DFT results

At the GGA-PBEsol level, the band of the As-H stretch of AsH2 bonded to Si (2 modes per cell) at the reacting site after the step AsH3(g) → AsH2* + H* (at the two atoms of one dimer (bare Si and bare Si)) on silicon (001) (clean, 2x1 reconstruction) (2.4 nm² cell) (remark: the product may have lower forms) shows an intensity-weighted ⟨ν̃_harm⟩ of 2057 cm-1.
According to GGA-PBEsol, the band of the N-C stretch of CH2 bonded to C and N (mixed with the N-C stretch of CH3 bonded to N; skeletal bend at Hf bonded to five N; 2 modes per cell) at the reacting site after the step N-H* + Hf(NEtMe)4 → N-Hf(NEtMe)3* + HNEtMe on α-cristobalite SiO2(101) surface with 4.9 NH2/nm² (1.6 nm² cell) (remark: such values missed their lab check in r2SCAN+rVV10; one of several forms of this termination; the product may have lower forms) has an intensity-weighted ⟨ν̃_harm⟩ of 1163 cm-1.